Calculated properties

decomposition of adsorbed Rh(Me-amd)(CO)2 into Rh(CH3NC(CH3)NCH2)(CO)2* plus H* on rhodium ((111) facet) preloaded with 5.7 NH per square nanometre, 1.57 nm² cell, Me-amd: N,N'-dimethylacetamidinate by RPBE//rev-vdW-DF2 -> activation barrier from the adsorbed reactant 1.82 eV, energy of the transition state relative to the gas-phase reactant 1.56 eV, energy of the transition state less that on the clean surface, both relative to the gas 2.11 eV
reaction Ru(dmpd)2* → Ru(CH3C(CH)CHC(CH2)CH3)(dmpd)* + H* on Ru(0001), dmpd: 2,4-dimethylpentadienyl by optB88-vdW//rev-vdW-DF2 (remark: the same calculation in rev-vdW-DF2 missed its lab check) -> activation barrier from the adsorbed reactant 0.29 eV, energy of the transition state relative to the gas-phase reactant -1.13 eV